First-principles data

Calculations on Ag2CuSn (space group Pmmn) with DFT (PBE) yield a bulk modulus of 85 GPa. With SevenNet-l3i5 (machine-learned potential), we obtain for Co5PdNi4 (space group P3m1) a bulk modulus of 200 GPa. Calculations on ordered GaTe0.5Se0.5 (space group P-6m2) with PET-OMat-S+D3(BJ) (machine-learned potential) yield a bulk modulus of 30 GPa. With DFT-LDA, we obtain for LaBiPb2 (space group P4/mmm) a bulk modulus of 59 GPa. Calculations on TaSi5C6 (space group P3m1) with PET-OMAD-S (machine-learned potential) yield a bulk modulus of 209 GPa. Calculations on Al2NP (space group R3m) with MACE-MPA-0+D3(BJ) (machine-learned potential) yield a bulk modulus of 115 GPa. With PET-OMAD-S (machine-learned potential), we obtain for K3NaH4 (space group Pm-3m) a bulk modulus of 14 GPa. With MACE-MPA-0 (machine-learned potential), we obtain for Pd2GeSi (space group Pmn21) a bulk modulus of 124 GPa. With PET-OMat-S (machine-learned potential), we obtain for Hf5ZrN8 (space group R-3m) a bulk modulus of 207 GPa. With DFT (PBE), we obtain for SiGe2N4 (space group P2_1/m) a bulk modulus of 193 GPa. Calculations on TaMoS4 (space group P-6m2) with r2SCAN+rVV10 yield a bulk modulus of 57 GPa. Calculations on ordered Ta0.5Nb0.5N (space group P-6m2) with DFT (PBE) yield a bulk modulus of 329 GPa. With PET-OMat-S (machine-learned potential), we obtain for MnNiAs2O6 (space group R3m) a bulk modulus of 76 GPa. Calculations on VSiC2 (space group P3m1) with PET-MAD-S 1.6 (machine-learned potential) yield a bulk modulus of 212 GPa. Calculations on SrCaTi2O6 (space group Fm-3m) with rigid-ion Morse (force field) yield a bulk modulus of 173 GPa. Calculations on ZrBe (space group C2/m) with PET-OMAD-S (machine-learned potential) yield a bulk modulus of 97 GPa.